Computed values

orthorhombic PdSi2Zr2 [Immm] was studied in MS1 (remark: doubtful: the average over energy may be far from the value at the Fermi level itself, and can even change the other way), where its density of states within about 0.2 eV of the Fermi level equals 0.565 states/eV per atom.
Within PET-OMat-S (machine-learned potential), trigonal AsB2P [P3m1] (+2.4% biaxial strain in the (0001) plane) is found to have an energy relative to the unstrained cell of 17.05 meV/atom and a mean in-plane stress, positive in tension of 8.513 GPa.